Computed values

CsRbLi2Se2 (space group P4mm), neutral Se vacancy (V_Se) (site 2 of 2), pure-element reservoirs, 48-atom supercell by r2SCAN+SOC (remark: doubtful: it includes the strain energy of another functional's geometry) -> defect formation energy 5.0 eV
Ba2MnS3 (space group Pnma), Al incorporated on the Mn sublattice (Al_Mn), with 25% aluminum by DFT-PBEsol (remark: not the ground state; doubtful: the moment doesn't fit the electron count, so bands are partly filled on this k-mesh) -> net spin moment of the cell 14.4 μB, largest spin moment on one atom 3.954 μB
HfZrV2Se8 (space group C2/m), sheet, 2 layers by HSE06+D3(BJ) -> largest spin moment on one atom 1.670 μB
Ta4Ag7PdCu4 (space group I4mm) by MACE-MPA-0 (machine-learned potential) -> energy of formation 0.2 eV per atom
CaMg2S3 (space group Immm), neutral Cu in an interstitial position (Cu_i), pure-element reservoirs, 30-atom supercell by DFT-PBEsol -> defect formation energy 2.9 eV
Pt3Ag2(10-11) (space group R-3m), d_slab = 4.8 Å by DFT-HSE06 -> density of states within about 0.2 eV of the Fermi level 0.580 states/eV per atom
scheelite-type YVO4, Bi incorporated on the Y sublattice (Bi_Y), with 12.5% bismuth by DFT-PBEsol -> theoretical widest gap near the Fermi level 2.480 eV, theoretical gap between filled and empty levels 2.480 eV [measured: undoped YVO4 (I41/amd): band gap 3.7 eV (phosphor host, Eu activated)]
La3NbO7 (space group Cmcm), Ir incorporated on the Nb sublattice (Ir_Nb), 1 of 4 replaced by DFT-PBEsol -> substitution energy 7.6 eV